DFT results

YNi5 [P6/mmm] by Meep, on r2SCAN => wire-grid polarisation extinction ratio for 365 nm light 23.5 dB, 365 nm transmittance as a wire-grid polarizer 66 %